Computed values

1. extra O atom at an interstitial site near the amorphous HfO$_{2}$/amorphous InGa$_{3}$Zn$_{2}$O$_{8}$ interface, 4.1 Å deep in the a-HfO$_{2}$ layer measured from interface 2, with bonds to 2 Hf and 1 O when charged 0, and to 5 Hf when charged -2: HISS (remark: one site in one model; shallow levels aren't counted; its depth differs with its charge) thermodynamically stable charge state with E$_{F}$ at the valence band maximum of amorphous InGa$_{3}$Zn$_{2}$O$_{8}$ 0.00 e, stable charge state at the CBM of amorphous InGa$_{3}$Zn$_{2}$O$_{8}$ -2 e